Simulation summary

At the HSE level, Ga2Co2LaB [#123] shows an electronic density of states near the Fermi level (within about 0.2 eV) of 0.269 states/eV per atom, a near-EF spin polarization of 61.97 %, a shear modulus (VRH average) of 82.56 GPa, a Hill-averaged Young's modulus of 200.1 GPa, a C11 of 247.3 GPa and a C12 of 65.09 GPa.
At the HSEsol level, Rh2In2Sn [P-3m1] (remark: without LO-TO splitting) shows a maximum zone-center phonon frequency (no LO-TO splitting) of 206 cm-1.
According to rSCAN, ordered Mg0.25Cd0.5Hg0.25S [#6] ([001] axis strained by +2.4%, remaining dimensions unchanged) has a computed minimum vertical band gap of 1.413 eV.
According to PET-OMAD-S (machine-learned potential), CaAuAs [I41md] has a K0 of 69 GPa.